LAK ΔSCF on r2SCAN geometries predicts that an O atom (of a hydroxyl; neighbours Zn at 2.06 Å (which has 4 O), Zn at 2.07 Å (4 O), In at 2.24 Å (6 O); H at 0.969 Å; 0.97 Å from the defect) at interstitial H (charge -1; as a hydroxyl; nearest metals Zn at 2.6 Å, Zn at 2.7 Å, In at 2.7 Å, In at 2.9 Å and Zn at 3.4 Å) in amorphous InGaZnO4 (a-InGaZnO4) (remark: a learned potential made the glass; it may ionize in a larger cell; metals trap two of the electrons, and in HSE06 such forms are almost never as stable as charge +1; without the cell's charged background, about 0.2 eV higher per unit of positive charge) has a ΔEB(O 1s) with respect to the pristine-film O average of 2.02 eV.
LAK ΔSCF on r2SCAN geometries gives an O atom (neighbours Zn at 1.95 Å (which has 4 O), In at 2.11 Å (5 O), In at 2.15 Å (6 O), In at 2.20 Å (6 O); 2.27 Å from the defect) at an O vacancy holding one H (charge +1; as H on metal; the missing O was bonded to 1 In and 3 Zn; nearest metals Zn at 2.0 Å, Zn at 2.1 Å, Zn at 2.4 Å, In at 2.5 Å and In at 3.0 Å) in amorphous multicomponent oxide with In, Ga and Zn cations in a mole ratio of 3:1:1 (remark: not checked against measurements; a learned potential made the glass; without the cell's charged background, about 0.2 eV higher per unit of positive charge) a ΔEB(O 1s) with respect to the pristine-film O average of 0.38 eV.
HSE06 ΔSCF on r2SCAN geometries gives an iridium interstitial defect in monoclinic hafnium(IV) oxide (charge +3, atom: O with 1 Ir at 2.05 Å and 3 Hf at 2.13 to 2.22 Å, 2.0 Å from the defect) (remark: such values missed their lab check) an O 1s BE shift referenced to the same crystallographic site in the pristine host of 1.58 eV and an O 1s BE shift referenced to the mean over O sites in the pristine host of 1.32 eV.
PBEsol ΔSCF on HSE06 geometries gives an O atom (bonded to 3 Al at 1.73 to 2.07 Å; 4.2 Å into the amorphous Al2O3 from the interface) in a stack of amorphous Al2O3 on amorphous In3GaZn2O8 (remark: atoms' shifts narrowly missed their lab check; one small model of the interface; includes this model's interface dipole) an O 1s core-electron binding energy shift (ΔCEBE), with the a-In3GaZn2O8 interior average set to zero of 0.41 eV, an initial-state (IS) term of the O 1s core-level shift (CLS) with the mean line inside the amorphous In3GaZn2O8 taken as zero of -0.87 eV and a final-state contribution to the O 1s core-level shift relative to the mean line inside the amorphous In3GaZn2O8 of 1.28 eV.
HSE06 ΔSCF on r2SCAN geometries gives an O atom (of a hydroxyl; neighbours Zn at 2.01 Å (which has 4 O), In at 2.12 Å (5 O); H at 0.971 Å; 0.97 Å from the defect) at interstitial H (charge -1; as a hydroxyl; nearest metals Zn at 2.4 Å, Zn at 2.5 Å, In at 2.7 Å, In at 2.7 Å and In at 3.5 Å) in amorphous In-Zn-O with In:Zn = 5:1 (remark: a learned potential made the glass; it may ionize in a larger cell; metals trap two of the electrons, and in HSE06 such forms are almost never as stable as charge +1; includes a lasting rearrangement of the glass; without the cell's charged background, about 0.2 eV higher per unit of positive charge) a ΔEB(O 1s) with respect to the pristine-film O average of 1.37 eV.
PBEsol ΔSCF on HSE06 geometries gives an O atom (bonded to 2 Ge at 1.91 Å and 1 Al at 1.91 Å; 0.5 Å into the amorphous Al2O3 from the interface) in a stack of Al2O3-on-germanium system with (001) substrate orientation (remark: atoms' shifts narrowly missed their lab check; one small model of the interface) an O 1s core-electron binding energy shift (ΔCEBE), with the a-Al2O3 interior average set to zero of 0.49 eV, an initial-state (IS) term of the O 1s core-level shift (CLS) with the mean line inside the amorphous Al2O3 taken as zero of 1.94 eV and a final-state contribution to the O 1s core-level shift relative to the mean line inside the amorphous Al2O3 of -1.45 eV.
r2SCAN ΔSCF predicts that an O atom (of a hydroxyl; neighbours Zn at 1.94 Å (which has 4 O), Zn at 2.05 Å (4 O), Zn at 2.07 Å (4 O); H at 1.003 Å; 1.0 Å from the defect) at interstitial H (charge +1; as a hydroxyl; nearest metals Zn at 2.4 Å, Zn at 2.4 Å, Zn at 2.6 Å, Zn at 2.8 Å and Zn at 2.8 Å) in amorphous Ga-Zn oxide (Ga:Zn = 1:5) (remark: a learned potential made the glass; includes a lasting rearrangement of the glass; without the cell's charged background, about 0.2 eV higher per unit of positive charge) has a ΔEB(O 1s) with respect to the pristine-film O average of 1.59 eV.
r2SCAN ΔSCF predicts that an O atom (neighbours Ga at 1.82 Å (which has 4 O), In at 2.09 Å (5 O), In at 2.13 Å (5 O); 2.74 Å from the defect) at an O vacancy (charge +2; the missing O was bonded to 1 In and 2 Ga; nearest metals In at 2.2 Å, Ga at 3.0 Å, Ga at 3.0 Å, Zn at 3.1 Å and Ga at 3.4 Å) in amorphous In-Ga-Zn oxide (In:Ga:Zn = 1:1:2) (remark: not checked against measurements; a learned potential made the glass; without the cell's charged background, about 0.2 eV higher per unit of positive charge) has a ΔEB(O 1s) with respect to the pristine-film O average of 0.03 eV.
HSE06 ΔSCF on r2SCAN geometries gives Au on Zn's site in wurtzite ZnO (P63mc) (charge -1, atom: O with 3 Zn at 1.92 to 2.00 Å and 1 Au at 2.06 Å, 2.1 Å from the defect) (remark: such values missed their lab check) an O 1s binding energy shift with respect to the pristine bulk of -0.47 eV.
PBEsol ΔSCF on HSE06 geometries gives an O atom (bonded to 2 Si at 1.61 to 1.64 Å with an angle of 147°; 2.6 Å into the amorphous SiO2 from the Si/SiO2 interface at the channel's lower face) in a stack of HfO2/SiO2 on Si(001) (remark: atoms' shifts narrowly missed their lab check; one small model of the interface) an O 1s core-level shift relative to the mean binding energy inside the amorphous SiO2 on the channel's top face of -0.02 eV, an O 1s ΔBE (initial-state part, ref. mean BE inside a-SiO2 on the top side of the channel) of 0.03 eV and a final-state contribution to the O 1s core-level shift relative to the mean line inside the amorphous SiO2 on the upper face of the channel of -0.05 eV.
PBEsol ΔSCF on r2SCAN+rVV10 geometries predicts that an O atom (in CH3O3S, which has no bond to the surface; bonded to S; accepting an H bond from O; one of 3 alike) of reacted MeSO3H (split into CH3O3S (with no bond to the surface) and H (on O)) on fully oxygen-covered TiN(111), with the O adatoms extending the N sublattice and a third of them carrying H (adsorbed at a surface density of 1.08 × 10¹⁴ per cm²) (remark: not checked against measurements; an idealized termination; other products may be lower; the hole is probably overscreened in this small cell) has a core-level O 1s binding-energy shift (relative to O bonded to S in gaseous MeSO3H, after adding the adsorbate-free surface's work function) of -2.95 eV.
r2SCAN ΔSCF gives an O atom (neighbours Zn at 1.90 Å (which has 4 O), Zn at 1.99 Å (4 O), In at 2.16 Å (6 O); 3.13 Å from the defect) at interstitial H (charge -1; as H on metal; nearest metals Zn at 1.7 Å, In at 1.9 Å, Zn at 2.5 Å, In at 2.9 Å and Zn at 3.2 Å) in amorphous multicomponent oxide with In, Ga and Zn cations in a mole ratio of 1:1:4 (remark: not checked against measurements; a learned potential made the glass; usually not the lowest form at this charge; without the cell's charged background, about 0.2 eV higher per unit of positive charge) a ΔEB(O 1s) with respect to the pristine-film O average of -0.99 eV.
HSE06 ΔSCF predicts that an O atom (bonded to 3 Hf at 2.02 to 2.35 Å; 5.9 Å into the amorphous HfO2 from the interface) in a stack of HfO2-on-germanium system with (001) substrate orientation (remark: atoms' shifts narrowly missed their lab check; one small model of the interface) has an O 1s core-electron binding energy shift (ΔCEBE), with the a-HfO2 interior average set to zero of -0.38 eV.
r2SCAN ΔSCF gives the O atom (of those within 4 Å) whose 1s level changes most at an O vacancy (charge 0) in amorphous multicomponent oxide with In, Ga and Zn cations in a mole ratio of 1:4:1 (remark: not checked against measurements; a learned potential made the glass; some sites include a lasting rearrangement of the glass) a mean O 1s core-level binding-energy shift over 8 sites (relative to the O mean in the defect-free film) of -0.21 eV, an O 1s core-level binding energy shift relative to the O average in the defect-free film (minimum over 8 sites) of -1.14 eV, a highest O 1s core-level shift among 8 sites, relative to the mean O 1s binding energy of the defect-free film of 0.28 eV and a 1σ spread of the O 1s core-level binding-energy shift over 8 sites of 0.45 eV.
HSE06 ΔSCF on r2SCAN geometries gives an O atom (neighbours Ga at 1.82 Å (which has 4 O), Ga at 1.83 Å (4 O), In at 2.20 Å (6 O)) in amorphous multicomponent oxide with In, Ga and Zn cations in a mole ratio of 4:2:3 (no defects, quench #3) (remark: not checked against measurements; a learned potential made the glass) a ΔEB(O 1s) with respect to the pristine-film O average of -0.20 eV.
r2SCAN ΔSCF on r2SCAN+rVV10 geometries predicts that an O atom (in C4MoO4; bonded to C; O-C 1.14 Å; one of 2 alike) of reacted Mo(CO)6 (split into C4MoO4 (on Rh) and 2 × CO (on Rh)) on bare Rh(111) slab (adsorbed at a surface density of 1.01 × 10¹⁴ per cm²) (remark: not checked against measurements; other products may be lower; a charge-transfer final state, so the main line may lie higher) has a core-level shift (CLS) of O 1s, after addition of the surface's pre-adsorption work function, with respect to O bound to C in the free hexacarbonylmolybdenum(0) molecule of -3.08 eV and a final-state (screening) part of the O 1s shift (relative to O bonded to C in gaseous hexacarbonylmolybdenum, after adding the adsorbate-free surface's work function) of -2.44 eV.
HSE06 ΔSCF on r2SCAN+rVV10 geometries predicts that an O atom (in CH3O3S; bonded to S, and to 2 La of the surface; accepting an H bond from O) of the adsorbed product of the step OH* + MeSO3H → O3SMe* + H2O on hydroxylated (0001) surface of hexagonal La2O3 with 10.0 OH groups per nm² (adsorbed at a surface density of 0.83 × 10¹⁴ per cm²) (remark: its lab check passed, but had no case like this; one of several forms of this termination; the surface is metastable, as it has a lower form; the substrate's O line converged slowly; the product may have lower forms; a little less sure, as it converged slowly) has an O 1s core-level shift with respect to the substrate line of 4.13 eV.
HSE06 ΔSCF gives an O atom (bonded to 1 Al at 1.75 Å and 2 In at 2.05 to 2.09 Å; 0.3 Å into the InP from the interface) in a stack of Al2O3 on In-terminated InP(001) (remark: atoms' shifts narrowly missed their lab check; one small model of the interface; includes this model's interface dipole) an O 1s core-electron binding energy shift (ΔCEBE), with the a-Al2O3 interior average set to zero of -0.75 eV.
PBEsol ΔSCF on r2SCAN geometries gives an oxygen–oxygen defect pair (O_i–O_i) in quartz (silicon(IV) oxide) (P3221) (charge -2, atom: O with 1 O at 1.48 Å and 1 Si at 1.76 Å, part of the defect) (remark: such values missed their lab check) an O 1s binding energy shift with respect to the pristine bulk of -2.98 eV.
LAK ΔSCF on r2SCAN geometries gives an O atom (neighbours Zn at 1.96 Å (which has 4 O), In at 2.05 Å (4 O), Zn at 2.13 Å (5 O), In at 2.15 Å (6 O); 3.6 Å from the defect) at an O vacancy holding one H (charge -1; as H on metal; the missing O was bonded to 1 In and 2 Zn; nearest metals Zn at 1.9 Å, Zn at 2.2 Å, In at 2.4 Å, In at 2.8 Å and Zn at 3.1 Å) in amorphous multicomponent oxide with In, Ga and Zn cations in a mole ratio of 2:1:3 (remark: not checked against measurements; a learned potential made the glass; it may ionize in a larger cell; metals trap two of the electrons, and in HSE06 such forms are almost never as stable as charge +1; without the cell's charged background, about 0.2 eV higher per unit of positive charge) a ΔEB(O 1s) with respect to the pristine-film O average of -0.94 eV.
HSE06 ΔSCF on r2SCAN+rVV10 geometries gives an O atom (bonded to C, and to Zr of the surface; O-C 1.27 Å, O-surface Zr 2.20 Å) of intact adsorbed Mo(CO)6 on bare monoclinic ZrO2(-111) (coverage 0.75 per nm²) (remark: not checked against measurements) a core-level O 1s binding-energy shift (relative to O bonded to C in gaseous hexacarbonylmolybdenum) of -3.61 eV.
LAK ΔSCF on r2SCAN geometries predicts that an O atom (neighbours Zn at 1.94 Å (which has 4 O), Zn at 1.97 Å (4 O), In at 2.13 Å (6 O); 2.43 Å from the defect) at an O vacancy (charge +2; the missing O was bonded to 4 In; nearest metals In at 2.1 Å, In at 2.3 Å, In at 2.3 Å, In at 2.6 Å and Zn at 3.0 Å) in amorphous In-Zn-O with In:Zn = 1:1 (remark: not checked against measurements; a learned potential made the glass; without the cell's charged background, about 0.2 eV higher per unit of positive charge) has a ΔEB(O 1s) with respect to the pristine-film O average of -0.65 eV.
PBEsol ΔSCF on HSE06 geometries predicts that an O atom (bonded to 2 Al at 1.69 to 1.74 Å with an angle of 143°; 1.6 Å into the amorphous Al2O3 from the interface) in a stack of In-terminated InAs(001)/Al2O3 heterostructure (remark: atoms' shifts narrowly missed their lab check; one small model of the interface) has an O 1s core-electron binding energy shift (ΔCEBE), with the a-Al2O3 interior average set to zero of -1.44 eV, an initial-state (IS) term of the O 1s core-level shift (CLS) with the mean line inside the amorphous Al2O3 taken as zero of -1.07 eV and a final-state contribution to the O 1s core-level shift relative to the mean line inside the amorphous Al2O3 of -0.37 eV.
HSE06 ΔSCF predicts that an O atom (bonded to 1 Si at 1.66 Å and 3 Ga at 2.05 to 2.21 Å; 1.3 Å into the β-Ga2O3 from the interface) in a stack of a-SiO2/β-Ga2O3(-201) (remark: atoms' shifts narrowly missed their lab check; one small model of the interface) has an O 1s core-level shift (CLS) referenced to the mean binding energy within the β-phase Ga2O3 of 1.16 eV.